Calculated properties

1. amorphous ternary oxide containing indium and zinc in a mole ratio of 1 to 5, O atom (bonded to 2 In and 2 Zn; 3.00 Å from the defect) at interstitial H (charge -1; as a hydroxyl; nearest metals Zn at 2.4 Å, Zn at 2.4 Å, Zn at 2.6 Å, Zn at 2.8 Å and In at 2.9 Å): r2SCAN (remark: not checked against measurements; a learned potential made the glass; it may ionize in a larger cell; metals trap two of the electrons, and in HSE06 such forms are almost never as stable as charge +1; without the cell's charged background, about 0.2 eV higher per unit of positive charge; with the core hole its sign may differ) initial-state contribution to the O 1s binding energy shift from the average over O atoms in the defect-free film -0.16 eV, initial-state chemical shift of the O 1s XPS binding energy from the same atom's defect-free value 0.04 eV
2. amorphous ternary oxide containing indium and zinc in a mole ratio of 5 to 1, O atom (bonded to 4 In; 3.99 Å from the defect) at interstitial H (charge +1; as a hydroxyl; nearest metals In at 2.6 Å, In at 2.7 Å, In at 2.7 Å, In at 2.8 Å and In at 2.8 Å): r2SCAN (remark: not checked against measurements; a learned potential made the glass; without the cell's charged background, about 0.2 eV higher per unit of positive charge; with the core hole its sign may differ) initial-state contribution to the O 1s binding energy shift from the average over O atoms in the defect-free film -0.19 eV, initial-state chemical shift of the O 1s XPS binding energy from the same atom's defect-free value -0.03 eV